DFT results

ZrTaRu2 (space group Fm-3m)
functional: DFT-r2SCAN
mean atomic volume: 16.4 A^3/atom

(0 0 1) ε-Cu3Sn surface (space group Pmmn)
functional: r2SCAN+rVV10
workfunction: 4.62 eV

HfTiIr2Pt4 (space group I4/mmm)
functional: DFT-PBEsol
formation energy from the elements: -0.88 eV atom⁻¹

Al7RuSi16O42(O2)3 (space group P1)
functional: DFT-HSE06
computed band gap: 3.10 eV

Tl2Ru2O7 (space group Fd-3m)
functional: DFT-r2SCAN
remark: the magnetic order is undecided
min(E_non-FM) − EFM: -24 meV per magnetic atom

RbLaRu4As4 (space group P4/mmm)
functional: DFT-r2SCAN
bulk modulus B: 66 GPa

(1 0 0) Ag5Fe4Ga3Se12 surface (space group C2)
functional: DFT-r2SCAN
r²SCAN adsorption energy of H: -0.47 eV
r2SCAN Ead(CO): -0.48 eV
r2SCAN adsorption energy of H relative to that of CO: 0.01 eV

BiAsO4 (space group I41/amd)
functional: DFT-HSE06
computed smallest direct band-gap energy Eg,dir: 4.92 eV
computed SOC-corrected band gap: 4.02 eV